DFT results

Crystal & Space group & Functional & E$_{f}$ [eV per atom] & measured \\
\hline
Na2Ba4Ru2O11 & Amm2 & DFT (r2SCAN) & -2.13 & - \\
ZrCoGa2 & Cmcm & DFT (r2SCAN) & -0.52 & - \\
Ag$_{3}$Al$_{5}$Ca$_{2}$ & P$\bar{4}$m2, tetragonal & DFT (r2SCAN) & -0.21 & - \\
C11H11NO6 & P-1 & r2SCAN+rVV10 & -0.50 & - \\
ordered ScHf$_{0.5}$Zr$_{0.5}$ & R3m, rhombohedral & DFT (r2SCAN) & 0.07 & - \\
(C$_{8}$H$_{6}$O$_{4}$)(C$_{4}$H$_{4}$N$_{2}$) & P$\bar{1}$, triclinic & r2SCAN+rVV10 & -0.30 & - \\
C16H8F3I3N2 & Pc & r2SCAN+rVV10 & -0.09 & - \\
Li2TcBr6 & R-3 & r2SCAN+rVV10 & -1.12 & - \\
As$_{2}$K$_{3}$Pt$_{2}$Rb & Pm, monoclinic & r2SCAN+rVV10 & -0.53 & - \\
Eu4OBr6 & P63mc & r2SCAN+rVV10 & -2.52 & - \\
RaRh2O6 & P-31m & DFT (r2SCAN) & -1.30 & - \\
LaAlSn & I41md & DFT (r2SCAN) & -0.69 & - \\
InS$_{4}$Sc$_{6}$ & Cmcm, orthorhombic & DFT (r2SCAN) & -1.68 & - \\
Ca$_{2}$Sb$_{3}$ & Pnna, orthorhombic & r2SCAN+rVV10 & -0.88 & - \\
LiNaO$_{3}$Pb & C2/m, monoclinic & DFT (r2SCAN) & -1.53 & - \\
tin monosulfide (SnS) & P3m1, trigonal & r2SCAN+rVV10 & -0.41 & SnS (Pnma): formation enthalpy -100 kJ/mol, or -0.5182 eV/atom (298 K) \\
Al$_{2}$Br$_{8}$RbTl & R$\bar{3}$, rhombohedral & r2SCAN+rVV10 & -1.39 & - \\
Br$_{8}$K$_{6}$Ni & Fm$\bar{3}$m, cubic & r2SCAN+U+rVV10 & -1.68 & - \\
Br$_{5}$Na$_{2}$Pt & Cmcm, orthorhombic & r2SCAN+rVV10 & -1.01 & - \\
I$_{6}$In$_{2}$NpRb & R3, rhombohedral & r2SCAN+rVV10 & -1.06 & - \\
C$_{18}$H$_{48}$GeSi$_{4}$ & R3, rhombohedral & r2SCAN+rVV10 & -0.19 & - \\
Cs3WCl7 & P4/mbm & r2SCAN+U+rVV10 & -1.80 & - \\
Ga$_{3}$Ni$_{2}$RhTi$_{3}$ & P$\bar{6}$2m, hexagonal & DFT (r2SCAN) & -0.64 & - \\
CuOSc$_{3}$ & P4/mbm, tetragonal & DFT (r2SCAN) & -1.40 & - \\